When orthorhombic Sc2S3 (Fddd) is calculated with PBEsol, the average volume per atom is 20.5 Å3/atom.
When monoclinic SrOBr (C2/m) is calculated with PET-MAD-S 1.6+D3(BJ) (machine-learned potential), the average volume per atom is 23.9 Å3/atom.